Crystal  Space group  Case  Method  Remark  Result
ordered AlSe0.5S0.5  -  As at the S position in a sheet, substituted fraction x = 1/8  PBEsol  -  EA 5.19 eV
monoclinic W3MoSe7Te  Cm  neutral antisite Mo on the Se sublattice (site 3 of 7), pure-element reservoirs, 24-atom supercell  PET-OMat-S (machine-learned potential)  doubtful: it includes the strain energy of another functional's geometry  energy of formation 4.79 eV
ordered In0.5Ga0.5As  -  (100) film, ~12 Å thick ({11-20} of the parent hexagonal lattice), outermost As replaced by Sb  HSE06  -  EA 3.60 eV
In2GaAs3  I-4m2  (100) surface, 4.2 Å film  PBEsol+D3  -  EA 3.69 eV